First-principles data

Hf3C2N (P-3m1), spin-orbit: if heavy / the bands' velocities (r2SCAN, with PBEsol's spin-orbit correction) / bare plasma frequency from the r2SCAN functional, after any correction for spin-orbit effects: 5.45 eV
B2Hf2N (R-3m, #166), spin-orbit: if heavy / the bands' velocities (r2SCAN, with PBEsol's spin-orbit correction) / bare plasma frequency from the r2SCAN functional, after any correction for spin-orbit effects: 6.11 eV